Computed values

1. NiTi2 (space group Fm-3m, #225), lattice fixed to that of NiCu2: EAM (force field) lowest optical phonon at the zone centre (negative if imaginary) 341.8 cm⁻¹
2. RuNiAl2 (space group P4/mmm, #123), (001) plane strained biaxially by +1.6%, remaining dimensions unchanged: MACE-MPA-0 (machine-learned potential) lowest optical phonon at the zone centre (negative if imaginary) 138.8 cm⁻¹